Calculated properties

We ran HSE06 on r2SCAN geometries on an In atom (bonded to 5 O; to 6 O without the defect; 2.15 Å from the defect) at an O vacancy (charge 0; the missing O was bonded to 1 In, 1 Ga and 2 Zn; nearest metals Ga at 1.5 Å, Zn at 1.5 Å, In at 2.2 Å, Zn at 2.5 Å and Zn at 3.6 Å) in amorphous InGaZnO4 (cooled at 3 K/ps) (remark: such values missed their lab check, which had only other elements; a learned potential made the glass) and found that its quadrupole coupling constant C_Q of ¹¹⁵In is 131 MHz.